Within DFT (PBEsol), Al$_4$NAs$_3$ (I$\bar{4}$2m, no. 121) is found to have a calculated energy gap of 0.60 eV.